DFT results

VASP (PBEsol) run on CuGaSe2 doped to 10^20.7 cm⁻³ with zinc and prepared at a growth temperature of 950 °C, a copper share of 1 and an anion share of 1 (remark: a lower limit) finished: log₁₀ solid solubility (cm⁻³) = 21.50